Computed values

Task: estimate the HSE06 hybrid DFT result for the (101) surface of GaCrTeO6 [P42nm] (ending in O over Ga, from the bulk band edges).
Answer: ionization energy 7.89 eV

Q: What does r2SCAN meta-GGA give for a nitrogen–magnesium defect pair (N_O–Mg_Ti) in anatase titanium dioxide?
A: The lowest obtained energy ΔE_min at 3.87 Å defect spacing and charge -3, measured from the closest-pair configuration is -0.45 eV, the lowest obtained energy ΔE_min at 4.24 Å defect spacing and charge -3, measured from the closest-pair configuration is -0.47 eV and the lowest obtained energy ΔE_min at 4.27 Å defect spacing and charge -3, measured from the closest-pair configuration is -0.47 eV.